Simulation summary

AlH3Cl adsorbed on Mo(110)
functional: rev-vdW-DF2
remark: a bond is so stretched that an adsorbate may be little more than its pieces; some starts fell apart, so it may be short-lived
shortest bond from adsorbate Al to surface Mo: 2.69 Å
shortest bond from adsorbate H to surface Mo: 1.83 Å
Al-Cl bond length within the adsorbate: 2.11 Å
Al-H bond length within the adsorbate: 1.84 Å

AlMe3 adsorbed on bare β-Mo2N(001), coverage 0.69 per nm², intact
functional: r2SCAN+rVV10
remark: the surface is metastable, as it has a lower form
shortest bond from adsorbate Al to surface Mo: 2.59 Å
shortest bond from adsorbate C to surface Mo: 2.38 Å
largest change in Al-C bond length on adsorption: 0.190 Å
largest change in C-H bond length on adsorption: 0.019 Å